## AlH(CH3)2Cl* → AlH(CH3)2* + Cl* on θ-CuAl2(101) (Al/Cu-terminated)
rev-vdW-DF2 results
Al-Cl distance in the transition state (breaking bond): 3.06 Å
magnitude of the transition state's imaginary frequency (rigid slab): 84 cm-1
net Bader charge on the adsorbate in the transition state: -0.77 e
zero-point correction to the forward barrier: 0.00 eV